{"formula": "freestanding (101)-oriented HfO2 thin film 8 cation layers thick, cut from the ferroelectric orthorhombic Pca2_1 phase", "case": "polar axis c, with 1 × (OH⁻ added on the positive face and H⁺ added on the negative face) per 36 Å² cell", "xc": "one-shot HSE06 on r2SCAN+rVV10 orbitals and geometries", "remark": "not checked against measurements; sensitive to the arrangement of H", "ionisation energy minus that of the adsorbate-free film (taken from the bulk valence band edge, mean of both sides) [eV]": -0.51}